Calculated properties

At the LDA level, ordered Ga$_{0.5}$Al$_{0.5}$ in Cmmm, no. 65 shows an electronic DOS in a window of about ±0.2 eV centered on the Fermi energy of 0.393 states/eV per atom.